DFT results

Crystal & Symmetry & System & Theory & Remark & Result \\
\hline
an extra Ca atom in amorphous SiOₓ with x = 1.5 & - & charge +1, mean over cells & r2SCAN & the glass is a bond-switching model; charge or spin leaves the guest in some cells & total spin magnetic moment at the top of the migration barrier 1 μB; d_NN(Ca) at the migration transition state 2.24 angstrom; saddle-point strain energy of the amorphous network during migration 0.62 eV \\
bare cubic TaN(100), distorted & - & reaction BuPO3H2 → O2P(OH)Bu* + H* (by O-H scission, on the surface's metal atoms; BuPO3H2 = butylphosphonic acid), supercell area of 1.54 nm² & r²SCAN+rVV10 & a structure isn't fully relaxed; the ideal slab's distortion is peculiar to this cell & Bader charge of the reacting O atom at the transition state -1.43 e; Bader charge of the reacting H atom at the transition state 0.28 e \\
HF2⁻-induced Si–Si cleavage of Si(OH)F2-SiH3 in water (cluster model for Si) & - & 3 additional explicit H₂O, etchant at 1 mol L⁻¹, associative reaction path & PBE0-D3(BJ)/SMD//B3LYP-D4 & this method missed its lab check; in ωB97M-V/SMD it lies below a neighboring minimum, so is no barrier from that side & Gibbs free energy of the fourth transition state (H transfer) relative to the separated reactants at 25 °C 30.1 kJ/mol; G(TS5) − G(separated reactants) at 25 °C for the step with 2 H transfers 28.4 kJ/mol \\
the gas-phase dissociation InMe3(PMe3) → InMe2(PMe3) + CH3 & - & - & B2GP-PLYP-D3(BJ)//ωB97X-D3(BJ) & not checked against measurements & D_0 2.75 eV \\
CH3C(C)CH3 adsorbate on Ir(111) & - & - & RPBE//rev-vdW-DF2 & the same calculation in rev-vdW-DF2 missed its lab check & formation energy ΔE_f with respect to gaseous CH4 and H2 3.60 eV \\
gas-phase reaction ZnMe(OEt) → ZnMe(OH) + C2H4 & - & - & CCSD(T)//PBE0-D3(BJ) & not checked against measurements & enthalpy change of the reaction at 298 K 45.8 kJ/mol \\
Rh self-diffusion along the coincidence interface of Rh(111) with bcc Ta(110) & - & coincidence lattice with 6:5 surface cells, θ = 19.5°, ε(Ta) = -0.4%, -2.4% & r2SCAN & this method missed its lab check; an idealized interface; metastable, as the host can rebuild around the defect & energy of formation of a Rh vacancy 1.55 eV \\
Zn migration along the Σ5 (310)[001] symmetric tilt grain boundary in fcc Cu & - & - & PBEsol & the same calculation in r2SCAN missed its lab check & segregation energy, E_seg, with respect to the most stable bulk site in Cu (negative for attraction) -0.19 eV \\
hexagonal La3TiBi5 & No. 193 & r2SCAN-relaxed structure & r²SCAN with spin–orbit coupling + Boltzmann transport with a constant mean free path & the same calculation in r2SCAN missed its lab check; without dispersion, so weakly bound layers or chains may lie too far apart; the mean Hall coefficient's sign depends on the scattering that is assumed; so anisotropic that a polycrystal's value can lie far from the mean & ordinary low-field Hall coefficient R_H for B ∥ a at 295 K (negative for electrons) 6.35 ×10⁻¹⁰ m³/C; ordinary weak-field Hall coefficient at 295 K with the field along the c axis (negative for electron-like carriers) 2.40 ×10⁻¹⁰ m³/C; orientationally averaged weak-field ordinary Hall coefficient at 295 K 5.03 ×10⁻¹⁰ m³/C \\
CH3OH adsorbed on Mo(110) precovered with 5.3 Br per nm² & - & 1.12 nm² cell & r²SCAN+rVV10//rev-vdW-DF2 & the same calculation in rev-vdW-DF2 missed its lab check on clean surfaces; the layer rearranges into a higher form than its reference, and a lower one may exist & E_ad (negative = bound) -0.80 eV; adsorption energy difference from the bare surface (positive if weaker) 0.17 eV \\
InGaZnO4 in the amorphous state & - & O atom (bonded to 1 In, 1 Ga and 1 Zn; 2.70 Å from the defect) at an O vacancy holding two H (charge 0; as two H on metals; the missing O was bonded to 3 In and 1 Zn; nearest metals In at 1.8 Å, Zn at 2.0 Å, In at 2.2 Å, In at 2.6 Å and Ga at 3.5 Å) & LAK on r²SCAN geometries & such values missed their lab check; a learned potential made the glass; includes a lasting rearrangement of the glass & ¹⁷O quadrupolar coupling constant C_Q 4.60 MHz \\
wz-AlN:Ca,Ti with 16.7% Ca and 16.7% Ti as percentages of all cation sites & - & (0001) film, biaxial strain ε = +3%, one quasi-random cation arrangement in an Al32Ca8Ti8N48 cell & r²SCAN+rVV10 & this method missed its lab check & electromechanical coupling factor kt² 18.2 % \\
α-cristobalite-type SiO2(101) with 4.9 CH3/nm² attached to surface silicon atoms & - & O atom (in CO2; bonded to C) of reacted CO2 (turned into C2H3O2 (with CH3 from the slab, on Si)), adsorbed at an areal density of 0.61/nm² & HSE06 ΔSCF on r²SCAN+rVV10 geometries & not checked against measurements; other products may be lower & O 1s binding energy shift relative to O bonded to C in gas-phase CO2 -4.41 eV \\
orthorhombic ZrMoSi & No. 62 & r2SCAN-relaxed structure, b < a < c & r²SCAN + Boltzmann transport with a constant mean free path & this method missed its lab check; the bands' parts of the mean Hall coefficient nearly cancel, so unequal scattering could change even its sign & apparent Hall density at T = 295 K based on the magnitude of the average R_H 6.13 ×10²² cm⁻³; Hall mobility at 295 K divided by the mean free path in nm 0.473 cm²/Vs \\
amorphous multicomponent oxide with In, Ga and Zn cations in a mole ratio of 2:1:1 & - & Ga atom (bonded to 4 O; 3.25 Å from the defect) at an O vacancy holding one H (charge -1; as H on metal; the missing O was bonded to 1 Ga and 2 Zn; nearest metals Zn at 1.6 Å, Ga at 1.6 Å, Zn at 2.2 Å, Zn at 2.6 Å and In at 3.3 Å) & HSE06 on r²SCAN geometries & such values missed their lab check; a learned potential made the glass; the structure isn't a minimum in HSE06; it may ionize in a larger cell; metals trap two of the electrons, and in HSE06 such forms are almost never as stable as charge +1; the sign means little, as η is near 1 & C_Q(⁷¹Ga) 10.3 MHz \\
rutile titania & - & P interstitial defect & r²SCAN with HSE06 band edges + a polaron self-interaction correction & a lower state may be missing; an unsure finite-size correction; the host's gap is unsure & (4+/5+) CTL above the VBM 3.18 eV; (4+/5+) CTL below the CBM 0.20 eV \\